Q: What does r²SCAN give for alpha-CdO4S (Pmn2_1) (remark: doubtful)?
A: The orientationally averaged effective hole mass (harmonic average) is 5.715 m_0.

Task: estimate the RPBE result for rock-salt MgS (+1.5% biaxial strain in the (111) plane).
Answer: orientationally averaged effective hole mass (harmonic average) 0.523 m_0

Task: estimate the r²SCAN result for ordered GaSe0.5S0.5 (P6_3mc) (+0.75% biaxial strain in the (0001) plane).
Answer: orientationally averaged effective hole mass (harmonic average) 0.350 m_0

Q: What does GGA-PBEsol give for AgO3Ta (R-3c) (-0.75% uniaxial strain along [0001])?
A: The orientationally averaged effective hole mass (harmonic average) is 1.768 m_0, the E(ε) − E(0) is 0.360 meV/atom and the σ_uniaxial (tensile > 0) is -1.176 GPa.

Q: What does r²SCAN give for Y2Al3BN6 (Cm) (at 6 GPa) (remark: doubtful)?
A: The orientationally averaged effective hole mass (harmonic average) is 2.599 m_0.

Task: estimate the revPBE+D3(BJ) result for InAlO3 (R32) (-0.5% biaxial strain in the (0001) plane) (remark: doubtful).
Answer: orientationally averaged effective hole mass (harmonic average) 1.802 m_0

Task: estimate the GFN1-xTB (tight binding) result for AlB3N4 (Imm2) (remark: doubtful: it relaxed to a cell whose proportions differ from the given one's by over 8%).
Answer: orientationally averaged effective hole mass (harmonic average) 1.351 m_0

Q: What does r2SCAN+D4 give for AlAs4BGa2 (Pmm2) (remark: doubtful)?
A: The orientationally averaged effective hole mass (harmonic average) is 0.802 m_0.

Task: estimate the BLYP result for Cd5HgTe6 (P3m1).
Answer: orientationally averaged effective hole mass (harmonic average) 0.113 m_0

Task: estimate the r2SCAN+D3(BJ) result for moschelite (HgI) (-0.75% uniaxial strain along [100]) (remark: doubtful).
Answer: orientationally averaged effective hole mass (harmonic average) 0.581 m_0

Q: What does r²SCAN give for GeSiO4 (C2221) (on the lattice of SnSiO4)?
A: The orientationally averaged effective hole mass (harmonic average) is 2.486 m_0.

Task: estimate the GGA-PBE result for GeO8Si2Zr (I-4m2).
Answer: orientationally averaged effective hole mass (harmonic average) 2.102 m_0

Q: What does GGA-PBE give for GeMgN4Sn2 (C2) (+3% shear strain between [001] and [010])?
A: The orientationally averaged effective hole mass (harmonic average) is 0.840 m_0, the E(ε) − E(0) is 1.402 meV/atom and the τ is 0.986 GPa.

Task: estimate the GGA-PBEsol result for CaCdO4Zn2 (Amm2) (+1.5% biaxial strain in the (010) plane).
Answer: orientationally averaged effective hole mass (harmonic average) 0.578 m_0, E(ε) − E(0) 3.104 meV/atom and mean in-plane normal stress in the tension-positive convention 2.457 GPa

Task: estimate the GLLB-SC result for tetragonal Cu2HgI4 (+2.4% uniaxial strain along [110]).
Answer: orientationally averaged effective hole mass (harmonic average) 0.545 m_0

Q: What does GGA-PBEsol give for GeO8Si2Ti (P3m1) (on the lattice of ZrGeSi2O8)?
A: The orientationally averaged effective hole mass (harmonic average) is 1.906 m_0.